Calculated properties

Formula	Symmetry	System	Theory	Remark	Electron effective mass [m₀]
tetragonal Hf2GeSiO8	I-4, #82	+3% uniaxial strain along [100], other dimensions held	PBEsol	doubtful	1.18
rhombohedral BaAl2HfO6	R32, #155	at 6 GPa	PBE	-	0.54
rhombohedral LiAlSn2O6	R3, #146	-	r²SCAN	-	0.33
tetragonal SrCaZr2O6	P4/mmm, #123	-	rSCAN	-	0.52